We ran r²SCAN on MgAg$_2$Zn$_2$ [No. 127] and found that its product of resistivity and electron mean free path along the least favourable axis is 17.2 ×10⁻¹⁶ Ω m².